According to PBEsol, Mg4AsSe2I in I-4 (remark: doubtful) has a hole effective mass m_h* harmonically averaged over directions of 0.989 m_0.
At the rVV10 level, β-tellurium(I) iodide in C2/m, No. 12 shows a hole effective mass m_h* harmonically averaged over directions of 0.938 m_0.